Simulation summary

ordered Pb2CdS1.5Se1.5 (space group C2/m) by HSE06 hybrid DFT -> mass density 7.394 g/cc, mean nearest-neighbor separation 2.846 Å, unit cell dimension a 18.25 Å, cell length b 4.165 Å, c 8.419 Å, conventional unit-cell parameter β 103.3 deg
TaNi2Si3 (space group P-4m2) by r2SCAN meta-GGA -> mass density 7.474 g/cc, mean nearest-neighbor separation 2.386 Å, unit cell dimension a 3.882 Å, c 5.640 Å, mean Ta-site bond distance (CN = 4) 2.442 Å
Pt2AgB (space group Cmmm) by r2SCAN meta-GGA -> mass density 14.35 g/cc, mean nearest-neighbor separation 2.148 Å, unit cell dimension a 4.853 Å, cell length b 8.121 Å, c 2.987 Å, average Ag-site bond length (first coordination sphere) 2.427 Å
LaSc2InN4 (space group I4/mmm) by r2SCAN meta-GGA -> mass density 6.022 g/cc, mean nearest-neighbor separation 2.309 Å, unit cell dimension a 4.856 Å, c 9.345 Å, mean La-site bond distance (CN = 6) 2.432 Å